compound & space group & system & functional & result \\
\hline
NbCo4Ti5 & #123 & at 9 gigapascals & CHGNet 0.3.0 (machine-learned potential) & mean atomic volume 13.3 Å3/atom \\
wurtzite-stannite Cu2ZnGeS4 & #31 & -1.6% strain applied along the [010] axis & DFT-r2SCAN & electron effective mass m* 0.19 m_e \\
TiNi6Al & Pmm2 & - & PET-OMat-S (machine-learned potential) & Hill shear modulus 65.82 GPa; modulus of elasticity (Hill average) 176.2 GPa; ν_VRH 0.339; polycrystalline P-wave velocity 5.928 km/s; transverse elastic wave velocity in the polycrystal 2.926 km/s; Debye temperature (elastic) 432.9 K \\
PbGe3Te4 & #160 & at 2 gigapascals & DFT-HSE06 & volume change -5.882 % \\